DFT results

r2SCAN ΔSCF run on α-Al2O3 (R-3c), (C_Al–La_Al) defect complex, charge -1, atom: O with 3 Al at 1.77 to 1.86 Å and 1 La at 3.01 Å, 2.5 Å from the defect (remark: such values missed their lab check) finished: O 1s binding energy shift with respect to the pristine bulk = -1.86 eV, initial-state component of the oxygen 1s XPS chemical shift, referenced to the defect-free host = -1.72 eV, core-hole screening component of the oxygen 1s XPS chemical shift vs. the defect-free crystal = -0.14 eV
harmonic transition-state theory on RPBE//rev-vdW-DF2 run on the reaction Ir(CH2CHCH2)(CO)3* → Ir(CO)3* + CH2CHCH2* on Ir(211) precovered with 5.5 H per nm², 1.82 nm² cell (remark: the barrier may be far too high, as the path may not begin at the reactant's lowest pose; may be too fast, as any rise to the separated fragments isn't counted) finished: decadic logarithm of the reactive sticking coefficient at 300 °C in the absence of blocking by the layer = -4.9
DFT (PBEsol) run on Si substituting for Ni at the coincidence interface of NiAl(110) with Ta-terminated WC-type TaN(0001), one solute atom per 1.51 nm², matched at 13:20 surface cells, rotated by 16.1°, TaN strained by 1.5% and -0.6% (remark: the same calculation in r2SCAN missed its lab check; an idealized interface, with no sites tried inside the TaN; the conductor would break within itself first) finished: Rice-Wang embrittlement energy per solute atom, signed negative for embrittlers and positive for cohesion enhancers, solute ending up on the TaN fracture surface = -0.20 eV
harmonic transition-state theory on RPBE//rev-vdW-DF2 run on the reaction SiH3CH3* → CH3* + SiH3* on Si-terminated CoSi2(111) precovered with 3.4 (EtCp) per nm², 1.49 nm² cell (remark: the layer has a lower arrangement that the search missed; only an estimate, as no saddle converged) finished: decadic logarithm of the reactive sticking coefficient at 300 °C in the absence of blocking by the layer = -38.5
RPBE on r2SCAN geometries run on trigonal tungsten carbide (W2C) (P-31m), vacancy-mediated migration of Pd, replacing tungsten, with a tungsten-site vacancy as its partner (remark: not checked against measurements) finished: vacancy–solute binding energy, positive for attraction = 0.25 eV
hybrid DFT (HSE06) run on cubic C (Fd-3m), (Be_C–H_i) defect complex, charge 0, spin 1/2, about Cs symmetry, nucleus: C with 1 H at 1.10 Å, 3 C at 1.52 to 1.54 Å and 1 Be at 1.87 Å, 2.75 Å from the atom with the most spin (remark: probably depends on the cell's size) finished: carbon-13 contact hyperfine coupling = 6.26 MHz, axial component b of the carbon-13 hyperfine tensor (A∥ = a + 2b) = 6.46 MHz, local spin population from Voronoi analysis = 0.038 electrons, s-orbital spin population in the atom's PAW sphere = 0.002 electrons, N_p↑ − N_p↓ in the atom's PAW sphere = 0.032 electrons
rev-vdW-DF2 run on Ru(0001), with a quarter layer of O in hcp hollows (2×2), band of the antisymmetric deformation of CH3 bonded to Si (mixed with the antisymmetric deformation of CH3 bonded to N; umbrella of CH3 bonded to N; 7 modes per cell) at the reacting site after the step SiMe3(NMe2) → SiMe3* + NMe2*, 1.0 nm² surface cell (remark: not checked against measurements; the product may have lower forms) finished: integrated IR absorption intensity per cell, polarised along the surface normal = 4.8 km/mol
DFT (r2SCAN) run on heavily Se-doped GaAlAs2 (P-4m2) with 1.56% substitution on the As sublattice (3.4×10²⁰ cm⁻³), ordered alloy, neutral dopants in a periodic supercell, undoped r2SCAN lattice parameters, without SOC (remark: the same calculation in HSE06 missed its lab check) finished: ΔE_BM (pristine host, rigid-band model, equal electron density) = 0.312 eV, optical effective mass for the same electron doping modeled by a rigid Fermi-level shift in the undoped host = 0.277 m_e, unscreened ħω_p (undoped host, rigid bands, same electron concentration) = 1.31 eV